Simulation summary

unsupported 8-cation-layer Hf₀.₅Zr₀.₅O₂ (1̄01) slab cleaved from the monoclinic P21/c phase, interleaved Hf and Zr planes, top and bottom surfaces each with 1 HCl adsorbed per 35 Å² cell by r2SCAN+rVV10 (remark: not checked against measurements) -> effective CN in cation plane 1, numbered from the surface inward and averaged over both faces 5.8, effective CN in cation plane 2, numbered from the surface inward and averaged over both faces 6.7, effective CN in cation plane 3, numbered from the surface inward and averaged over both faces 6.7, effective CN in cation plane 4, numbered from the surface inward and averaged over both faces 6.8
unsupported 8-cation-layer ZrO₂ (011) slab cleaved from the monoclinic P21/c phase, 3 O replaced by 2 F apiece on each surface per 38 Å² cell by r2SCAN+rVV10 (remark: not checked against measurements) -> effective CN in cation plane 1, numbered from the surface inward and averaged over both faces 5.8, effective CN in cation plane 2, numbered from the surface inward and averaged over both faces 6.7, effective CN in cation plane 3, numbered from the surface inward and averaged over both faces 6.7, effective CN in cation plane 4, numbered from the surface inward and averaged over both faces 6.4
unsupported 6-cation-layer HfO₂ (001) slab cleaved from the monoclinic P21/c phase, with 1 adsorbed HF per face in a 26 Å² surface unit cell by r2SCAN+rVV10 (remark: not checked against measurements) -> effective CN in cation plane 1, numbered from the surface inward and averaged over both faces 6.2, effective CN in cation plane 2, numbered from the surface inward and averaged over both faces 6.7, effective CN in cation plane 3, numbered from the surface inward and averaged over both faces 6.7